CoGaMn₂ (001) surface (Imm2, no. 44) / DFT (r2SCAN) / surface energy σ: 1.84 J m-2
FeNi₄S₄ (I4̄2m, no. 121) / DFT (r2SCAN) / magnetization M: 0.01 Bohr magnetons per atom
AlNi₂O₄ (Fd3̄m, no. 227) / DFT (r2SCAN) / formation enthalpy: -1.86 eV per atom
BaCuSb (P63/mmc) / r2SCAN+rVV10 / Wulff shape elongation: 1.07 / flatness of the Wulff construction: 1 / fraction of the Wulff shape covered by the predominant {hkl} family: 40 % / average surface energy of the equilibrium crystal shape: 0.778 J m-2 / formation energy at a particle size of 5 nm: -0.662 eV per atom / equilibrium crystal shape (ECS) sphericity Ψ: 0.95